Simulation summary

Compound, Space group, Case, Theory, Remark, Result
Nb1 Ni2, -, "slab model of the (001) surface, thickness t ≈ 11 Å (ordered-cell indices)", DFT (PBEsol), -, work function Φ 4.7 eV
Al2 Fe1 Mn1(100) slab, "I-4m2, tetragonal", 5.4 Å thick, r2SCAN meta-GGA, -, work function Φ 4.4 eV
Ag1 In1 Te2, "I-42d, tetragonal", "Co-for-Ag substitution (Co_Ag), 1/8 substitution", DFT (PBEsol), -, total magnetic moment per cell 2.074 Bohr magnetons; maximum spin magnetic moment on a single atom 1.614 Bohr magnetons
SrZrGeO5, C2/c, "Sn substituting for Zr, 1 in 4", evGW@r2SCAN, -, calculated widest band gap in the vicinity of the Fermi level 6.530 eV; calculated energy separation between the highest filled and lowest empty states 6.530 eV
Al3 Ti1, "R-3m, rhombohedral", "neutral Al antisite on the Ti site (Al_Ti), 36-atom supercell", AM05, -, DOS within ~0.4 eV of EF 0.519 states/eV per atom
Al1 O5 Sc1 Ti1, "Cmc21, orthorhombic", "Cl-for-O substitution (Cl_O) (site 1 of 5), 1/30 substitution", HSE06 hybrid DFT, -, unit cell dimension a 3.823 angstrom; lattice constant b 9.832 angstrom; c 9.782 angstrom; average distance from the impurity site to the 4 nearest atoms 2.543 angstrom; relative change in volume per atom 2.151 %
ordered In0.4Ga0.6P0.4Sb0.6, "Cm, monoclinic", "neutral Ga antisite on the In site (Ga_In) (next to 2 P and 2 Sb), 30-atom supercell", r2SCAN+D3(BJ)+SOC, -, calculated widest band gap in the vicinity of the Fermi level 0.221 eV; calculated energy separation between the highest filled and lowest empty states 0.221 eV
Hg2MnTcF12, C2/m, -, BEEF-vdW, doubtful, magnetic moment 0.2 μB per atom
In1 Sc3 Zn2, "P4/mmm, tetragonal", -, DFT (PBEsol), -, mean atomic volume 19 Å^3/atom
L12 Pt3In, -, "Cd-for-Pt substitution (Cd_Pt), 1/24 substitution", SOGGA, -, DOS within ~0.4 eV of EF 0.612 states/eV per atom
ordered Zr0.25Ti0.75Ge0.75Si1.25, "P2, monoclinic", "As-for-Ge substitution (As_Ge) (next to 2 Ge, 3 Si, 3 Ti and 2 Zr), 1/9 substitution", HSE06 hybrid DFT, -, DOS within ~0.4 eV of EF 0.267 states/eV per atom
LaCuZnGa2, I-4m2, "(100) surface, 4.3 Å film", r2SCAN+SOC, -, E_surf 1.3 J/m^2
Co1 S4 Zr2, "Cm, monoclinic", -, HSE12s, -, calculated VBM–CBM gap 0.0 eV
Zr3GeSi, C2/m, "Sn substituting for Si, 1 in 6", DFT (PBEsol), -, substitutional energy 1.3 eV
Al3 As2 P1, "C2, monoclinic", -, HISS, -, calculated minimum direct energy gap 2.425 eV; reciprocal of the direction-averaged inverse hole effective mass 0.294 mₑ
ordered Ga1.25Al0.75NP, "R3m, rhombohedral", "C-for-N substitution (C_N) (site 2 of 4), 1/12 substitution", HSE06 hybrid DFT, -, calculated energy separation between the highest filled and lowest empty states 0.000 eV
B1 Ru1(100) slab, "Immm, orthorhombic", 4.3 Å thick, DFT (PBEsol), -, work function Φ 4.7 eV
W3S4Te2, Cm, "Bi substituting for Te (site 1 of 2), 1 in 6", optB88-vdW, "doubtful: the moment doesn't fit the electron count, so bands are partly filled on this k-mesh", total magnetic moment per cell 0.851 Bohr magnetons; maximum spin magnetic moment on a single atom 0.162 Bohr magnetons
Ag1 La2 Mg4 Pt1(110) slab, "Amm2, orthorhombic", 5.8 Å thick, DFT (PBEsol), -, E_surf 1.1 J/m^2
Ca3 Ga3 Pt1 Sn2(10-10) slab, "P-62m, hexagonal", 18.7 Å thick, r2SCAN meta-GGA, -, mean nearest-neighbour (NN) spacing 2.827 angstrom; slab thickness between the outermost nuclei 17.52 angstrom; smallest interatomic separation 2.668 angstrom
Al1 O6 Sc1 Y2, "C2/m, monoclinic", "P-for-O substitution (P_O) (3-fold site), 1/36 substitution", r2SCAN+D3(BJ)-ATM, -, total magnetic moment per cell 1 Bohr magnetons; maximum spin magnetic moment on a single atom 0.390 Bohr magnetons
Co1 F6 Mg1 Tl2, "Fm-3m, cubic", -, r2SCAN meta-GGA, "doubtful: the run may have ended in a false, metastable or unconverged electronic or spin state", DOS within ~0.4 eV of EF 0.294 states/eV per atom
Ag2 Mg1 S4 Ti1, "I-4, tetragonal", "P-for-S substitution (P_S), 1/16 substitution", TASK, -, total magnetic moment per cell 1 Bohr magnetons; maximum spin magnetic moment on a single atom 0.253 Bohr magnetons
Ag2 Ca1 Se2, "P-3m1, trigonal", -, DFT (PBEsol), -, mean atomic volume 22 Å^3/atom